Calculated properties

Q: What does DFT-r2SCAN give for the (201) facet of GdNiSb2 [P4/nmm]?
A: The γ_surf is 0.8 J m-2.

Q: What does r2SCAN+rVV10 give for the (331) facet of half-Heusler LuPtSb (remark: may be polar)?
A: The γ_surf is 1.7 J m-2.

Q: What does DFT-r2SCAN give for the (001) facet of Er5Sc2Pd2Sn2 [Imm2]?
A: The γ_surf is 1.2 J m-2.

Q: What does DFT-r2SCAN give for the (001) facet of ordered Hf0.75Zr0.25O2 [I-42m]?
A: The γ_surf is 1.4 J m-2.